compound	symmetry	case	functional	cubic force at classical thermal amplitudes (% of harmonic)	percentage share of four-phonon interactions in the scattering of heat-conducting phonons	wave-like tunneling share of κ_L in percent
Mn3O2Sb2Sr2	No. 139	at T = 600 K	r2SCAN meta-GGA	28	16	14
MnP-type TeZr	-	at T = 600 K	r2SCAN meta-GGA	23	8	4